Relaxed structures from a DFT study of the etch step *Al + *OH + HF(g) + H2O(g) → *Al-F + H2O(g) + H2O(g) (HF turning OH into H2O, with H2O as the proton's relay) on hydroxylated α-Al2O3(1-102), with 4.1 terminal OH and 4.1 bridging OH per nm²

They can include metastable forms, forms that only their symmetry keeps from distorting, and reference structures, such as a clean host or a free molecule. Many lattices were held, and may come from another functional. Learned potentials proposed many of the starting structures, and made any amorphous part.

A slab (60 Al, 1 F, 23 H and 101 O atoms), relaxed in r2SCAN+rVV10 with the first 65 atoms held:
185
Lattice="10.7983 0 0 0.6738 11.2722 0 0 0 30" pbc="T T F"
H 9.309 0.597 6
H 5.128 2.852 6.002
H 0.938 5.106 6
H 7.551 7.364 6.001
H 3.372 9.616 6.002
O 9.184 0.006 6.743
O 5 2.26 6.744
O 0.815 4.515 6.743
O 7.428 6.771 6.744
O 3.245 9.024 6.744
H 6.199 1.309 7.363
H 2.016 3.564 7.362
H 8.631 5.818 7.363
H 4.444 8.073 7.362
H 11.059 10.328 7.363
O 6.59 0.655 8.027
O 2.406 2.909 8.026
O 9.019 5.164 8.027
O 4.834 7.418 8.027
O 0.65 9.673 8.026
O 1.939 0.255 8.116
O 8.552 2.51 8.116
O 4.368 4.764 8.116
O 10.981 7.018 8.116
O 6.796 9.273 8.116
Al 8.48 0.653 8.254
Al 4.296 2.907 8.255
Al 10.91 5.162 8.255
Al 6.725 7.416 8.255
Al 2.541 9.671 8.255
Al 1.013 1.689 8.575
Al 7.627 3.944 8.575
Al 3.443 6.198 8.575
Al 10.056 8.452 8.575
Al 5.872 10.707 8.576
O 10.252 0.896 9.113
O 4.387 1.123 9.067
O 6.068 3.15 9.114
O 0.202 3.378 9.067
O 1.883 5.405 9.114
O 6.816 5.633 9.067
O 8.497 7.659 9.114
O 2.631 7.887 9.067
O 4.312 9.914 9.114
O 9.245 10.141 9.067
Al 2.867 0.288 9.807
Al 9.481 2.543 9.807
Al 5.297 4.797 9.807
Al 1.112 7.052 9.807
Al 7.726 9.306 9.807
Al 6.195 1.466 9.877
Al 2.01 3.721 9.877
Al 8.624 5.976 9.878
Al 4.439 8.23 9.877
Al 11.053 10.484 9.877
O 7.992 1.322 10.22
O 1.82 1.793 10.235
O 3.807 3.576 10.22
O 8.433 4.047 10.235
O 10.421 5.831 10.22
O 4.249 6.301 10.235
O 6.236 8.085 10.22
O 10.862 8.556 10.235
O 2.051 10.34 10.22
O 6.678 10.811 10.236
O 10.093 2.157 11.536
O 5.907 4.409 11.542
O 1.729 6.663 11.537
O 8.34 8.915 11.534
O 4.155 11.174 11.534
O 5.491 1.723 11.56
O 1.309 3.977 11.557
O 7.919 6.227 11.559
O 3.737 8.482 11.558
O 10.349 10.74 11.555
Al 8.585 0.926 11.9
Al 1.105 2.065 11.928
Al 4.408 3.188 11.906
Al 7.712 4.317 11.93
Al 11.017 5.435 11.901
Al 3.541 6.565 11.933
Al 6.829 7.684 11.901
Al 10.15 8.819 11.929
Al 2.649 9.942 11.899
Al 5.965 11.077 11.928
O 7.094 0.095 12.629
O 1.231 0.35 12.603
O 2.913 2.353 12.628
O 7.842 2.603 12.608
O 9.523 4.607 12.631
O 3.665 4.857 12.622
O 5.342 6.853 12.635
O 10.276 7.108 12.608
O 1.158 9.112 12.626
O 6.088 9.363 12.603
Al 3.037 0.639 13.298
Al 6.349 1.775 13.336
Al 9.648 2.894 13.303
Al 2.175 4.024 13.341
Al 5.465 5.147 13.346
Al 8.783 6.275 13.34
Al 1.292 7.398 13.304
Al 4.595 8.531 13.337
Al 7.895 9.648 13.297
Al 11.212 10.789 13.326
O 4.845 0.543 13.699
O 9.449 0.975 13.672
O 0.661 2.799 13.696
O 5.267 3.231 13.696
O 7.277 5.051 13.715
O 1.081 5.482 13.675
O 3.1 7.297 13.707
O 7.694 7.733 13.675
O 9.705 9.56 13.693
O 3.508 9.995 13.672
O 2.316 0.906 14.987
O 6.949 1.374 15.022
O 8.926 3.156 14.993
O 2.767 3.636 15.028
O 9.382 5.899 15.026
O 0.569 7.668 14.991
O 5.195 8.146 15.013
O 7.176 9.915 14.981
O 1.005 10.397 15.011
O 4.789 5.399 15.062
Al 8.76 1.231 15.35
Al 0.385 5.743 15.35
Al 2.799 10.249 15.347
Al 5.445 0.133 15.418
Al 1.271 2.406 15.42
Al 4.581 3.525 15.394
Al 3.74 6.886 15.446
Al 6.981 7.976 15.35
Al 10.326 9.172 15.418
Al 7.853 4.652 15.452
O 4.687 1.801 16.137
O 0.499 4.054 16.108
O 2.925 8.576 16.109
O 9.554 10.82 16.111
O 10.552 1.573 16.155
O 6.366 3.79 16.22
O 2.179 6.08 16.163
O 7.131 6.323 16.151
O 8.803 8.347 16.152
O 4.602 10.595 16.155
Al 3.117 1.009 16.64
Al 9.74 3.258 16.647
Al 1.383 7.771 16.644
Al 7.998 10.019 16.619
Al 6.482 2.008 16.902
Al 5.602 5.524 16.921
Al 8.914 6.541 16.913
Al 2.244 4.297 16.958
Al 4.676 8.815 16.96
Al 11.319 11.058 16.972
O 6.384 0.16 17.094
O 2.189 2.437 17.116
O 8.824 4.689 17.102
O 4.593 6.987 17.11
O 11.245 9.201 17.115
O 8.353 2.033 17.196
O 4.121 4.284 17.236
O 10.784 6.558 17.21
O 6.585 8.822 17.189
O 2.406 11.062 17.197
H 8.747 1.387 17.872
H 4.388 3.63 17.913
H 0.386 5.884 17.864
H 6.947 8.212 17.877
H 2.809 10.409 17.863
O 9.938 0.45 18.473
O 1.533 4.942 18.474
O 8.213 7.117 18.498
O 4.011 9.492 18.482
O 5.81 2.371 18.575
O 6.277 5.479 18.655
H 7.051 6.137 18.725
H 5.54 1.53 18.963
H 1.368 4.344 19.206
H 6.613 4.697 19.166
H 3.87 8.889 19.215
H 8.784 7.255 19.256
H 10.549 11.198 19.273
H 6.627 2.946 19.467
F 7.216 3.547 20.069

A slab (60 Al, 1 F, 23 H and 101 O atoms), relaxed in r2SCAN+rVV10 with the first 65 atoms held:
185
Lattice="10.7983 0 0 0.6738 11.2722 0 0 0 30" pbc="T T F"
H 9.309 0.597 6
H 5.128 2.852 6.002
H 0.938 5.106 6
H 7.551 7.364 6.001
H 3.372 9.616 6.002
O 9.184 0.006 6.743
O 5 2.26 6.744
O 0.815 4.515 6.743
O 7.428 6.771 6.744
O 3.245 9.024 6.744
H 6.199 1.309 7.363
H 2.016 3.564 7.362
H 8.631 5.818 7.363
H 4.444 8.073 7.362
H 11.059 10.328 7.363
O 6.59 0.655 8.027
O 2.406 2.909 8.026
O 9.019 5.164 8.027
O 4.834 7.418 8.027
O 0.65 9.673 8.026
O 1.939 0.255 8.116
O 8.552 2.51 8.116
O 4.368 4.764 8.116
O 10.981 7.018 8.116
O 6.796 9.273 8.116
Al 8.48 0.653 8.254
Al 4.296 2.907 8.255
Al 10.91 5.162 8.255
Al 6.725 7.416 8.255
Al 2.541 9.671 8.255
Al 1.013 1.689 8.575
Al 7.627 3.944 8.575
Al 3.443 6.198 8.575
Al 10.056 8.452 8.575
Al 5.872 10.707 8.576
O 10.252 0.896 9.113
O 4.387 1.123 9.067
O 6.068 3.15 9.114
O 0.202 3.378 9.067
O 1.883 5.405 9.114
O 6.816 5.633 9.067
O 8.497 7.659 9.114
O 2.631 7.887 9.067
O 4.312 9.914 9.114
O 9.245 10.141 9.067
Al 2.867 0.288 9.807
Al 9.481 2.543 9.807
Al 5.297 4.797 9.807
Al 1.112 7.052 9.807
Al 7.726 9.306 9.807
Al 6.195 1.466 9.877
Al 2.01 3.721 9.877
Al 8.624 5.976 9.878
Al 4.439 8.23 9.877
Al 11.053 10.484 9.877
O 7.992 1.322 10.22
O 1.82 1.793 10.235
O 3.807 3.576 10.22
O 8.433 4.047 10.235
O 10.421 5.831 10.22
O 4.249 6.301 10.235
O 6.236 8.085 10.22
O 10.862 8.556 10.235
O 2.051 10.34 10.22
O 6.678 10.811 10.236
O 10.095 2.155 11.535
O 5.908 4.409 11.54
O 1.728 6.664 11.537
O 8.339 8.916 11.537
O 4.156 11.173 11.536
O 5.492 1.722 11.559
O 1.309 3.977 11.556
O 7.921 6.23 11.558
O 3.738 8.484 11.558
O 10.349 10.737 11.557
Al 8.585 0.923 11.9
Al 1.107 2.061 11.928
Al 4.407 3.185 11.904
Al 7.714 4.316 11.929
Al 11.018 5.435 11.901
Al 3.539 6.568 11.932
Al 6.831 7.687 11.901
Al 10.149 8.821 11.93
Al 2.649 9.943 11.9
Al 5.965 11.078 11.93
O 7.094 0.093 12.63
O 1.232 0.348 12.606
O 2.912 2.35 12.626
O 7.843 2.601 12.606
O 9.525 4.606 12.63
O 3.664 4.858 12.618
O 5.342 6.856 12.633
O 10.276 7.11 12.61
O 1.157 9.112 12.629
O 6.09 9.364 12.608
Al 3.039 0.637 13.301
Al 6.35 1.773 13.337
Al 9.65 2.889 13.298
Al 2.173 4.024 13.336
Al 5.464 5.148 13.334
Al 8.783 6.278 13.338
Al 1.29 7.399 13.306
Al 4.597 8.532 13.338
Al 7.895 9.65 13.305
Al 11.213 10.787 13.332
O 4.846 0.545 13.704
O 9.448 0.971 13.672
O 0.662 2.796 13.694
O 5.264 3.23 13.686
O 7.278 5.052 13.704
O 1.081 5.483 13.675
O 3.097 7.3 13.705
O 7.696 7.737 13.681
O 9.705 9.558 13.701
O 3.509 9.993 13.674
O 2.325 0.902 14.993
O 6.948 1.369 15.02
O 8.931 3.151 14.984
O 2.765 3.63 15.019
O 4.78 5.407 15.044
O 9.382 5.894 15.027
O 0.566 7.666 14.998
O 5.196 8.146 15.015
O 7.179 9.918 14.999
O 1.008 10.395 15.018
Al 8.752 1.225 15.349
Al 5.453 0.15 15.431
Al 1.279 2.4 15.417
Al 4.576 3.512 15.38
Al 7.861 4.643 15.431
Al 0.387 5.743 15.35
Al 3.732 6.899 15.443
Al 6.982 7.984 15.357
Al 10.322 9.169 15.429
Al 2.807 10.249 15.353
O 0.501 4.054 16.105
O 7.132 6.318 16.136
O 2.928 8.572 16.111
O 9.553 10.816 16.117
O 10.558 1.569 16.15
O 4.691 1.805 16.155
O 6.365 3.796 16.166
O 2.177 6.082 16.165
O 8.801 8.341 16.181
O 4.611 10.595 16.158
Al 9.747 3.25 16.633
Al 7.992 10.029 16.642
Al 3.122 1.003 16.655
Al 1.383 7.77 16.654
Al 5.593 5.52 16.83
Al 6.48 2.036 16.947
Al 8.905 6.526 16.916
Al 2.246 4.291 16.955
Al 4.677 8.819 16.977
Al 11.328 11.057 16.968
O 6.392 0.184 17.121
O 2.188 2.434 17.114
O 8.816 4.671 17.097
O 4.606 6.978 17.112
O 11.245 9.2 17.121
O 8.366 2.027 17.186
O 4.118 4.282 17.2
O 10.776 6.553 17.217
O 6.587 8.818 17.208
O 2.413 11.054 17.204
H 8.756 1.376 17.858
H 4.429 3.631 17.872
H 0.379 5.882 17.87
H 6.927 8.178 17.881
H 2.81 10.4 17.878
O 9.948 0.444 18.476
O 5.906 2.697 18.539
O 1.544 4.937 18.473
O 8.147 6.978 18.514
O 3.994 9.48 18.485
O 6.223 5.29 18.609
H 7.097 5.801 18.729
H 6.315 4.304 18.789
H 1.412 4.347 19.217
H 3.99 8.889 19.245
H 5.819 2.073 19.264
H 8.704 7.205 19.262
H 10.556 11.161 19.254
H 5.139 6.479 19.515
F 4.886 7.142 20.132

A slab (60 Al, 1 F, 19 H and 99 O atoms), relaxed in r2SCAN+rVV10 with the first 65 atoms held:
179
Lattice="10.7983 0 0 0.6738 11.2722 0 0 0 30" pbc="T T F"
H 9.309 0.597 6
H 5.128 2.852 6.002
H 0.938 5.106 6
H 7.551 7.364 6.001
H 3.372 9.616 6.002
O 9.184 0.006 6.743
O 5 2.26 6.744
O 0.815 4.515 6.743
O 7.428 6.771 6.744
O 3.245 9.024 6.744
H 6.199 1.309 7.363
H 2.016 3.564 7.362
H 8.631 5.818 7.363
H 4.444 8.073 7.362
H 11.059 10.328 7.363
O 6.59 0.655 8.027
O 2.406 2.909 8.026
O 9.019 5.164 8.027
O 4.834 7.418 8.027
O 0.65 9.673 8.026
O 1.939 0.255 8.116
O 8.552 2.51 8.116
O 4.368 4.764 8.116
O 10.981 7.018 8.116
O 6.796 9.273 8.116
Al 8.48 0.653 8.254
Al 4.296 2.907 8.255
Al 10.91 5.162 8.255
Al 6.725 7.416 8.255
Al 2.541 9.671 8.255
Al 1.013 1.689 8.575
Al 7.627 3.944 8.575
Al 3.443 6.198 8.575
Al 10.056 8.452 8.575
Al 5.872 10.707 8.576
O 10.252 0.896 9.113
O 4.387 1.123 9.067
O 6.068 3.15 9.114
O 0.202 3.378 9.067
O 1.883 5.405 9.114
O 6.816 5.633 9.067
O 8.497 7.659 9.114
O 2.631 7.887 9.067
O 4.312 9.914 9.114
O 9.245 10.141 9.067
Al 2.867 0.288 9.807
Al 9.481 2.543 9.807
Al 5.297 4.797 9.807
Al 1.112 7.052 9.807
Al 7.726 9.306 9.807
Al 6.195 1.466 9.877
Al 2.01 3.721 9.877
Al 8.624 5.976 9.878
Al 4.439 8.23 9.877
Al 11.053 10.484 9.877
O 7.992 1.322 10.22
O 1.82 1.793 10.235
O 3.807 3.576 10.22
O 8.433 4.047 10.235
O 10.421 5.831 10.22
O 4.249 6.301 10.235
O 6.236 8.085 10.22
O 10.862 8.556 10.235
O 2.051 10.34 10.22
O 6.678 10.811 10.236
O 10.094 2.154 11.536
O 5.913 4.41 11.537
O 1.727 6.667 11.532
O 8.333 8.914 11.543
O 4.159 11.172 11.538
O 5.494 1.72 11.559
O 1.308 3.974 11.553
O 7.916 6.231 11.562
O 3.738 8.487 11.558
O 10.346 10.738 11.557
Al 8.582 0.921 11.904
Al 1.105 2.055 11.928
Al 4.408 3.178 11.899
Al 7.72 4.308 11.925
Al 11.018 5.432 11.896
Al 3.536 6.574 11.928
Al 6.831 7.702 11.909
Al 10.139 8.828 11.93
Al 2.648 9.947 11.902
Al 5.97 11.075 11.936
O 7.096 0.089 12.636
O 1.231 0.348 12.605
O 2.916 2.348 12.626
O 7.841 2.602 12.609
O 9.522 4.603 12.624
O 3.665 4.858 12.604
O 5.34 6.862 12.63
O 10.275 7.11 12.603
O 1.153 9.116 12.623
O 6.092 9.366 12.624
Al 3.048 0.633 13.31
Al 6.348 1.764 13.345
Al 9.651 2.882 13.302
Al 2.178 4.015 13.322
Al 5.462 5.148 13.303
Al 8.775 6.287 13.312
Al 1.28 7.412 13.295
Al 4.599 8.539 13.344
Al 11.209 10.789 13.336
Al 7.892 9.658 13.353
O 4.856 0.536 13.71
O 9.446 0.976 13.679
O 0.662 2.8 13.695
O 5.265 3.235 13.679
O 7.273 5.057 13.713
O 1.096 5.48 13.654
O 3.089 7.306 13.698
O 7.693 7.734 13.706
O 9.704 9.555 13.705
O 3.505 9.995 13.679
O 2.318 0.911 14.991
O 6.953 1.386 15.018
O 8.934 3.16 14.991
O 2.76 3.641 15.013
O 4.759 5.421 14.999
O 9.417 5.866 14.977
O 0.558 7.658 14.995
O 5.191 8.145 15.028
O 1.002 10.397 15.009
O 7.215 9.91 15.063
Al 0.451 5.72 15.322
Al 8.737 1.212 15.368
Al 1.274 2.406 15.426
Al 4.553 3.482 15.359
Al 7.849 4.597 15.411
Al 3.704 6.918 15.423
Al 7.001 8.061 15.41
Al 10.294 9.192 15.448
Al 2.787 10.267 15.355
Al 5.5 0.129 15.462
O 4.682 1.815 16.118
O 0.504 4.059 16.116
O 2.92 8.566 16.104
O 9.545 10.814 16.126
O 10.556 1.583 16.162
O 6.357 3.836 16.169
O 2.175 6.082 16.162
O 7.143 6.334 16.204
O 8.804 8.265 16.201
O 4.595 10.599 16.164
Al 3.134 1.01 16.649
Al 1.363 7.782 16.649
Al 9.741 3.253 16.651
Al 5.544 5.522 16.663
Al 8.998 6.495 16.655
Al 4.642 8.824 16.95
Al 6.457 2.05 16.999
Al 2.276 4.287 16.987
Al 8.054 10.066 16.979
Al 11.299 11.071 16.995
O 6.346 0.235 17.127
O 2.2 2.443 17.113
O 8.822 4.721 17.09
O 4.613 6.954 17.118
O 11.252 9.211 17.108
O 8.361 2.053 17.208
O 4.16 4.303 17.209
O 10.762 6.56 17.224
O 6.513 8.831 17.204
O 2.394 11.074 17.2
H 8.82 1.378 17.868
H 4.572 3.646 17.875
H 0.363 5.88 17.873
H 2.781 10.42 17.872
H 6.721 8.353 18.017
O 9.882 0.458 18.484
O 5.748 2.752 18.486
O 1.541 4.959 18.474
O 3.962 9.452 18.479
F 8.591 9.704 18.557
H 10.065 11.048 18.964
H 1.423 4.399 19.243
H 3.799 8.863 19.217
H 5.645 2.194 19.259

A slab (60 Al, 1 F, 19 H and 99 O atoms), relaxed in r2SCAN+rVV10 with the first 65 atoms held:
179
Lattice="10.7983 0 0 0.6738 11.2722 0 0 0 30" pbc="T T F"
H 9.309 0.597 6
H 5.128 2.852 6.002
H 0.938 5.106 6
H 7.551 7.364 6.001
H 3.372 9.616 6.002
O 9.184 0.006 6.743
O 5 2.26 6.744
O 0.815 4.515 6.743
O 7.428 6.771 6.744
O 3.245 9.024 6.744
H 6.199 1.309 7.363
H 2.016 3.564 7.362
H 8.631 5.818 7.363
H 4.444 8.073 7.362
H 11.059 10.328 7.363
O 6.59 0.655 8.027
O 2.406 2.909 8.026
O 9.019 5.164 8.027
O 4.834 7.418 8.027
O 0.65 9.673 8.026
O 1.939 0.255 8.116
O 8.552 2.51 8.116
O 4.368 4.764 8.116
O 10.981 7.018 8.116
O 6.796 9.273 8.116
Al 8.48 0.653 8.254
Al 4.296 2.907 8.255
Al 10.91 5.162 8.255
Al 6.725 7.416 8.255
Al 2.541 9.671 8.255
Al 1.013 1.689 8.575
Al 7.627 3.944 8.575
Al 3.443 6.198 8.575
Al 10.056 8.452 8.575
Al 5.872 10.707 8.576
O 10.252 0.896 9.113
O 4.387 1.123 9.067
O 6.068 3.15 9.114
O 0.202 3.378 9.067
O 1.883 5.405 9.114
O 6.816 5.633 9.067
O 8.497 7.659 9.114
O 2.631 7.887 9.067
O 4.312 9.914 9.114
O 9.245 10.141 9.067
Al 2.867 0.288 9.807
Al 9.481 2.543 9.807
Al 5.297 4.797 9.807
Al 1.112 7.052 9.807
Al 7.726 9.306 9.807
Al 6.195 1.466 9.877
Al 2.01 3.721 9.877
Al 8.624 5.976 9.878
Al 4.439 8.23 9.877
Al 11.053 10.484 9.877
O 7.992 1.322 10.22
O 1.82 1.793 10.235
O 3.807 3.576 10.22
O 8.433 4.047 10.235
O 10.421 5.831 10.22
O 4.249 6.301 10.235
O 6.236 8.085 10.22
O 10.862 8.556 10.235
O 2.051 10.34 10.22
O 6.678 10.811 10.236
O 10.095 2.154 11.537
O 5.91 4.408 11.537
O 1.726 6.663 11.537
O 8.34 8.918 11.536
O 4.155 11.173 11.538
O 5.492 1.721 11.558
O 1.308 3.975 11.558
O 7.921 6.23 11.557
O 3.737 8.485 11.557
O 10.35 10.739 11.558
Al 8.588 0.925 11.901
Al 1.107 2.06 11.93
Al 4.403 3.179 11.901
Al 7.72 4.314 11.93
Al 11.017 5.434 11.901
Al 3.535 6.569 11.93
Al 6.832 7.689 11.901
Al 10.15 8.824 11.93
Al 2.648 9.944 11.901
Al 5.964 11.078 11.93
O 7.096 0.095 12.63
O 1.232 0.348 12.609
O 2.912 2.349 12.63
O 7.846 2.601 12.608
O 9.525 4.603 12.629
O 3.661 4.855 12.609
O 5.341 6.857 12.628
O 10.275 7.11 12.608
O 1.157 9.112 12.628
O 6.09 9.365 12.608
Al 3.038 0.635 13.309
Al 6.355 1.77 13.337
Al 9.653 2.889 13.308
Al 2.17 4.025 13.338
Al 5.467 5.143 13.306
Al 8.783 6.28 13.336
Al 1.283 7.399 13.306
Al 4.598 8.534 13.337
Al 7.897 9.652 13.306
Al 11.213 10.788 13.337
O 4.847 0.544 13.705
O 9.449 0.974 13.68
O 0.664 2.796 13.702
O 5.265 3.228 13.68
O 7.276 5.051 13.7
O 1.081 5.483 13.68
O 3.092 7.305 13.7
O 7.694 7.737 13.678
O 9.707 9.56 13.7
O 3.51 9.993 13.681
O 2.327 0.904 15.003
O 6.95 1.381 15.022
O 8.937 3.157 14.999
O 2.767 3.631 15.023
O 4.75 5.409 15
O 9.379 5.886 15.018
O 0.568 7.666 14.998
O 5.194 8.138 15.018
O 7.182 9.918 14.996
O 1.011 10.395 15.02
Al 5.46 0.144 15.433
Al 8.75 1.229 15.362
Al 1.277 2.403 15.433
Al 4.566 3.482 15.359
Al 7.892 4.66 15.43
Al 0.377 5.741 15.36
Al 3.705 6.916 15.43
Al 6.992 7.996 15.359
Al 10.321 9.17 15.431
Al 2.808 10.248 15.363
O 4.692 1.804 16.143
O 0.505 4.053 16.122
O 7.123 6.31 16.119
O 2.935 8.56 16.12
O 9.55 10.816 16.122
O 10.553 1.573 16.169
O 6.368 3.831 16.167
O 2.185 6.08 16.166
O 8.8 8.336 16.167
O 4.612 10.589 16.169
Al 5.567 5.519 16.65
Al 3.129 1.002 16.668
Al 9.742 3.258 16.66
Al 1.375 7.768 16.657
Al 7.99 10.02 16.657
Al 6.467 2.027 16.967
Al 2.263 4.297 16.973
Al 8.893 6.551 16.975
Al 4.705 8.802 16.981
Al 11.319 11.058 16.981
O 6.39 0.179 17.106
O 2.204 2.442 17.121
O 8.818 4.694 17.118
O 4.635 6.945 17.117
O 11.249 9.202 17.118
O 8.348 2.041 17.211
O 4.164 4.3 17.212
O 10.782 6.548 17.203
O 6.596 8.8 17.204
O 2.411 11.056 17.208
H 8.744 1.386 17.879
H 4.511 3.649 17.867
H 0.378 5.895 17.872
H 6.991 8.148 17.872
H 2.804 10.399 17.875
O 9.937 0.446 18.483
F 5.806 2.606 18.451
O 1.57 4.953 18.485
O 8.189 7.204 18.484
O 3.983 9.449 18.482
H 1.458 4.376 19.242
H 8.082 6.627 19.242
H 3.873 8.88 19.245
H 10.493 11.151 19.247
